crystal & space group & functional & remark & formation energy referenced to the P-6c2 phases of ScZrSe$_{3}$ and ScZrS$_{3}$ [meV per atom] \\
\hline
Zr$_{2}$Sc$_{2}$Se$_{5}$S & Pm, no. 6 & DFT-LDA & doubtful: it includes the strain energy of another functional's geometry & 2.260 \\
Zr$_{2}$Sc$_{2}$SeS$_{5}$ & Pm, no. 6 & SCAN & doubtful: it includes the strain energy of another functional's geometry & 2.902 \\